Simulation summary

* ZrSi2O6 (C2/c): r²SCAN heat of formation -3.23 eV atom⁻¹
* ordered Hf0.5Zr0.5N (P4/mmm), partner: Al(111), face: (0 0 1): r²SCAN W_adh with Al(111) (DFT, r²SCAN) 1.34 J m⁻²
* Cu(111) coating on TiO2-terminated BaTiO3(001) (cubic perovskite type): r²SCAN+rVV10 with HSE06 band edges n-type barrier height 0.0224 eV
* SnSc3O (Pm-3m): r²SCAN (remark: the crystal is unstable) energy released on reaction with solid magnesium 1.52 eV per Mg atom